With LDA+U, we obtain for Cs2FeBrF6 in I4/mmm (spins alternating (001) planes) (remark: doubtful: the cells may differ in a second way, such as a distortion that only some of them made, so their differences needn't come from the stated change) a volume of 18 A^3/atom. Calculations on WIr2 in No. 12 with DFT-PBEsol yield a volume of 15 A^3/atom. With DFT (LDA), we obtain for Ti4AlSn in P-6m2 a volume of 16 A^3/atom. With PET-MAD-S 1.6 (machine-learned potential), we obtain for Ti6NbAl5 in P2/m a volume of 16 A^3/atom. Calculations on Ga2AlB2As5 in R3m (R3m order with 30% unlike pairs) with DFT-PBEsol yield a volume of 19 A^3/atom. With rev-vdW-DF2, we obtain for LiCdI3 in No. 12 a volume of 37 A^3/atom. With DFT-r2SCAN, we obtain for InAl3P4 in P-4m2 a volume of 22 A^3/atom. With DFT-PBEsol, we obtain for Fe3Pd2Pt4Ni3 in No. 10 a volume of 13 A^3/atom.